DFT results

Q: What does r2SCAN give for orthorhombic RbNaPdP$_{2}$ (Cmcm)?
A: The calculated band gap is 1.07 eV.

Task: estimate the r2SCAN+rVV10 result for tetragonal BaPt$_{2}$Ge$_{2}$ (P4/nmm).
Answer: share of sunlight that a flat surface absorbs 38 %, ratio of the second-greatest to the greatest of the three principal plasma energies 1 and mean absorption of a small sphere in water from 400 to 700 nm 27.9 μm² per μm³

Q: What does r2SCAN+rVV10 give for rhombohedral LiSnN (R$\bar{3}$m)?
A: The hole mass in the heaviest direction is 3.55 mₑ, the holes' distance to the next band at their edge is 1.60 eV, the electrons' least distance to the next band, among the states near their edge is 0.74 eV, the holes' least distance to the next band, among the states near their edge is 0.63 eV, the mean mass of the heavier carrier is 1.34 mₑ and the contrast between the electrons' and the holes' directions is 8.9.

Q: What does LDA give for monoclinic Li$_{3}$BN$_{2}$ (C2/m) (remark: without LO-TO splitting)?
A: The highest zone-center phonon is 1733 cm-1.

Task: estimate the r2SCAN result for tetragonal PtGaGe (P4/nmm).
Answer: share of sunlight that a flat surface absorbs 31 %, plasmonic quality −ε1/ε2 at 800 nm 0.85, reflectance at 800 nm 76 %, transmittance of daylight through a film 10 nm thick 30 % and contrast of the reflectance between polarisations at 800 nm 3 points

Q: What does a learned potential, quasi-harmonic to first order, on a structure that the potential relaxed and DFT didn't give for cubic Y$_{3}$Cu$_{3}$Sb$_{4}$ (I$\bar{4}$3d)?
A: The mean linear thermal expansion at 300 K by a learned potential is 12.7 10⁻⁶/K, the mean linear thermal expansion from 300 to 1000 K by a learned potential is 13.1 10⁻⁶/K, the mean Grüneisen parameter at 300 K by a learned potential is 1.77, the thermal pressure coefficient at 300 K by a learned potential is 3.28 MPa/K, the thermal expansion along a at 300 K by a learned potential is 12.7 10⁻⁶/K and the thermal expansion along b at 300 K by a learned potential is 12.7 10⁻⁶/K.

Q: What does r2SCAN give for tetragonal HgMnS$_{2}$ (P$\bar{4}$m2)?
A: The electron effective mass is 0.25 m_e.

Q: What does r2SCAN+rVV10 give for monoclinic ordered GeTe$_{0.5}$Se$_{0.5}$ (P2$_{1}$/c)?
A: The magnetic moment is 0.00 μB/atom.

Q: What does HSE06 give for monoclinic TiGe$_{2}$O$_{6}$ (C2)?
A: The calculated band gap is 6.09 eV.

Task: estimate the r2SCAN+rVV10 result for trigonal Tl$_{4}$Ba$_{3}$S$_{5}$ (P$\bar{3}$m1).
Answer: electron effective mass 0.81 m_e

Task: estimate the r2SCAN result for trigonal K$_{3}$IF$_{2}$ (P$\bar{3}$m1).
Answer: formation energy -2.41 eV/atom

Q: What does HSE06 give for monoclinic SrGeSeS (P2$_{1}$)?
A: The calculated least direct gap is 1.91 eV.